Mg3Pd12Ga (P4/mmm), Co substituting for Pd (site 4 of 5), 1 in 24 by MS-PBEl => average DOS within approximately ±0.4 eV of the Fermi level 0.772 states/eV per atom, spin polarization near the Fermi level -5.85 %, total spin moment per cell 3.145 Bohr magnetons, largest single-site spin moment (m_max) 2.202 Bohr magnetons
ZrSc2O(10-10) slab (No. 194), 10.9 Å film by vdW-DF3-opt1 (remark: doubtful: it includes the strain energy of another functional's geometry) => surface energy σ 1.80 J/m2